- amorphous In₃GaZn₂O₈ capped with amorphous Al₂O₃, O atom (bonded to 1 Al at 1.74 Å, 1 Zn at 2.04 Å and 1 In at 2.12 Å; 2.7 Å from the defect's centre; 0.7 Å into the amorphous In3GaZn2O8 from the interface) at an O vacancy (charge +2; 2.8 Å into the amorphous In3GaZn2O8 from the interface) in a stack: PBEsol ΔSCF on HSE06 geometries (remark: atoms' shifts narrowly missed their lab check; one small model of the interface; includes a wider rearrangement of the stack; atoms move off their sites) O 1s CLS vs. the same atom with the defect absent -0.22 eV, initial-state component of the O 1s CLS vs. the same atom in the defect-free cell -0.12 eV, O 1s ΔBE, final-state part (with defect minus without, same atom) -0.10 eV
- the gas-phase reaction [Ag(OtBu)]2 → 2 Ag(OtBu): a collision-limit estimate on ωB97M-V//PBE0-D3(BJ) (remark: not checked against measurements) upper-bound log10 k(p→∞) at 200 °C, with k in s⁻¹ -2.0, upper-bound log10 k(p→∞) at 300 °C, with k in s⁻¹ 1.7, upper-bound log10 k(p→∞) at 400 °C, with k in s⁻¹ 4.4
- TaAs (space group I41md), free-standing 1.8 nm thick (112) film, 16 atomic layers, unlike faces with the top one Ta-terminated: PBEsol on rescaled r²SCAN geometries (remark: this method missed its lab check on elements' work functions) average work function of the top and bottom surfaces 4.23 eV
- bare monoclinic HfO2(-111), Cl atom (in ClMoO2; bonded to Mo) of the adsorbed product of the step MoO2Cl2 → MoO2Cl* + Cl*, coverage 0.76 per nm²: r²SCAN ΔSCF on r²SCAN+rVV10 geometries (remark: not checked against measurements; the product may have lower forms) Cl 2p3/2 core-level shift (CLS) from the line of Cl bound to Mo in gas-phase MoO₂Cl₂ -1.62 eV, initial-state contribution to the Cl 2p3/2 core-level shift relative to Cl bonded to Mo in gas-phase MoO₂Cl₂ -0.26 eV, Cl 2p3/2 core-level shift minus its initial-state part, relative to Cl bonded to Mo in gas-phase MoO₂Cl₂ -1.36 eV
- the reaction RuCp2(g) + 10 O2(g) → Ru(s) + 10 CO2(g) + 5 H2(g): rev-vdW-DF2 (remark: this method missed its lab check, putting depositions too far uphill) ΔEel for the reaction -40.64 eV, reaction Gibbs energy at 200 °C with all gaseous species at partial pressures of 1 bar -43.27 eV, reaction Gibbs energy at 300 °C with all gaseous species at partial pressures of 1 bar -43.71 eV, reaction Gibbs energy at 400 °C with all gaseous species at partial pressures of 1 bar -44.16 eV
- zinc(II) oxide (space group P6₃mc), glide by [0001] on the (10-10) slip plane, slip between atomic layers separated by 1.87 Å: HSE06 on r²SCAN geometries (remark: not checked against measurements; a relaxation didn't converge; the crystal came apart on this path, so it's no barrier to slip) γus (normal relaxation only) 2376 mJ/m²
- MoSi2 (space group I4/mmm), Pt migration by the interstitial mechanism: optB86b-vdW on r²SCAN geometries (remark: not checked against measurements; may not be converged with the cell's size) transition-state solution energy of Pt, highest saddle, vs. elemental bulk Pt 6.76 eV
- the transition state of the gas-phase reaction Si(OCH3)3(CH2CH2CH3) + SiH(OSiH3)3 → SiH(OCH3)2(CH2CH2CH3) + Si(OCH3)(OSiH3)3, singlet path; second reactant: a molecular model of a hydride; surface modeled: silica: ωB97X-D3(BJ) breaking Si–O bond length 1.97 Å, Mayer bond order (MBO) of the Si–O bond being broken 0.46, breaking Si–H bond length 1.83 Å, Mayer bond order (MBO) of the Si–H bond being broken 0.29, bond-forming Si···H distance 1.60 Å, Mayer's bond order for the nascent silicon-hydrogen bond 0.59
- W on In's site near the interface of amorphous HfO2 on amorphous In3GaZn2O8, 6.6 Å into the amorphous In3GaZn2O8 from interface 1: HISS (remark: one site in one model; the glass itself may hold the carrier; the same calculation in HSE06 missed its lab check) thermodynamic charge-state transition energy (+3/+2) measured from the valence band top of amorphous In₃GaZn₂O₈ 2.84 eV
- gaseous In(tBu)2⁺, singlet, cation of: bis(tert-butyl)indium: ωB97X-D3(BJ) Hirshfeld charge on In 0.78 e, Hirshfeld charge on each tert-butyl ligand 0.11 e
- amorphous InGaZnO4, In atom (bonded to 5 O; to 6 O without the defect; 2.22 Å from the defect) at an O vacancy (charge 0; the missing O was bonded to 3 In and 1 Ga; nearest metals Ga at 1.4 Å, In at 1.9 Å, In at 2.2 Å, In at 2.6 Å and Ga at 3.4 Å): LAK on r²SCAN geometries (remark: such values missed their lab check, which had only other elements; a learned potential made the glass) ¹¹⁵In quadrupolar coupling constant C_Q -75 MHz
- gas-phase oxidative addition MoCp2 + CH4 → MoH(CH3)Cp2: PW6B95-D3(BJ)//ωB97X-D3(BJ) (remark: the same calculation in ωB97M-V missed its lab check on activation energies) enthalpy of activation at 298 K (singlet pathway, from separated reactants) 50.9 kJ/mol
- amorphous Si₃N₄ surface with 4.3 NH₂ nm⁻² and 4.3 NH nm⁻², SnCl4 adsorbed, in-plane cell area 1.16 nm², pressure of the gas 10 Pa: transition-state theory on optB88-vdW//r²SCAN+rVV10 (remark: not checked against measurements; one patch of a glass that a learned potential made; the slab has a lower form) log10 θ_mol,eq (fractional, non-reactive) at 250 °C -0.2
- clean Mo(110), bis(tert-butylimido)bis(dimethylamido)molybdenum adsorbed on a full inhibitor layer of butanal (bound by butanal → C4H7O* + ½ H2; 5.9 per nm²), A = 1.54 nm² per cell: optB88-vdW//r²SCAN+rVV10 (remark: not checked against measurements) E_ads of the molecule (negative = bound) -0.94 eV
- dissociative electron attachment to gas-phase B₂Cl₄ yielding BCl₂BCl⁻ + Cl, parent molecule: diboron tetrachloride: ωB97M-V//ωB97X-D3(BJ) (remark: not checked against measurements; a ground state's spin is unsure) thermochemical threshold at 0 K 3.25 eV
- Si₃₆N₂₂C₂₈H₅₄ model of a-SiCN:H at 39 at% H, reaction Si-CH3 + H2S → Si-SH + CH4 of one molecule with one Si-CH3 bond, at one 1.87 Å bond picked as typical, with the attacked Si bonded to 1 H and 3 C, and the leaving C to 3 H and 1 Si at angles of 105°, 113° and 114° to the bond, before the molecule comes: r²SCAN+rVV10 (remark: the glass is a bond-switching model) Bader atomic charge Q of the attacked silicon centre 2.74 e, QTAIM charge of the leaving C atom -0.72 e